At the band alignment in G0W0 (on r2SCAN's bands) level, the (010) NaBiSeS surface (C2/m, no. 12) shows a G0W0 ionization potential of 5.32 eV and a depth of the G0W0 conduction band minimum below the vacuum level at the most stable surface of 4.03 eV. According to r2SCAN+rVV10, Ca₃Zr₂O₇ (Cmcm, no. 63) has a formation enthalpy of -3.53 eV per atom. At the HSE06+TS (on r2SCAN+rVV10's structures) level, SnH3CPO3 (P21/c) (scheme: MBD-FI, parts: layers) shows an exfoliation energy from HSE06 with the Tkatchenko–Scheffler correction of 15.6 meV Å⁻². At the r2SCAN level, the (213̄0) Hf₅NiSn₃ surface (P6₃/mcm, no. 193) (without spin polarization) shows a surface energy of 1.58 J m⁻². According to the study of doping limits (r2SCAN, against HSE06's band edges), ZnInAlO₄ (Cmcm, no. 63) has an n-type doping limit (E_CBM − EF) of -0.22 eV and a p-type pinning energy relative to the VBM of 1.13 eV. At the r2SCAN+rVV10 level, Sc₃HgS (Pnma, no. 62) shows a B0 of 87 GPa. At the r2SCAN level, indium(III) chloride (C2/m, no. 12) shows a mean atomic volume of 28.1 A^3/atom. At the RPBE level, the (100) facet of padmaite (BiPdSe) shows a DFT-RPBE CO adsorption energy of -0.38 eV, a DFT-RPBE COOH adsorption energy of 0.03 eV and a RPBE adsorption energy difference (CO minus COOH) of -0.41 eV. According to r2SCAN, NaBa₄Ga₂B₈O₁₈Br₃ (P4₂nm, no. 102) has a magnetic moment per atom of 0.00 μ_B/atom. At the r2SCAN level, Mg₂RhZn₃ (R3̄m, no. 166) shows a G of 55 GPa and an E of 140 GPa. At the r2SCAN level, Sr₂PdAl₃ (Cm, no. 8) shows a G of 27 GPa and an E of 67 GPa. At the r2SCAN level, Hf₂Zr₂N₃ (C2/m, no. 12) shows a G of 118 GPa and an E of 300 GPa. At the r2SCAN level, Sr₂Ta₈O₁₁ (I4/mmm, no. 139) shows a formation enthalpy of -2.50 eV per atom. At the r2SCAN level, the (111) WPt surface (Fd3̄m, no. 227) shows a surface energy of 2.00 J m⁻². According to r2SCAN, the (111) nickel surface (Fm3̄m, no. 225) (remark: on (111)) has an Ea(NH₃* dissociation, r2SCAN) of 1.17 eV, a ΔE‡_diss from NH₃(g) (r²SCAN) of 0.57 eV, a r2SCAN final-state (FS) energy of NH₃ split into neighbouring adsorbates of -0.72 eV and a r²SCAN transition state energy for dissociative chemisorption of NH₃ of 0.565 eV. At the r2SCAN level, the (201̄) Nb₃WMo surface (C2/m, no. 12) (remark: on (20−1), with the saddle 0.28 eV below the gas) shows a ΔE‡_diss from H₂(g) (r²SCAN) of 0 eV.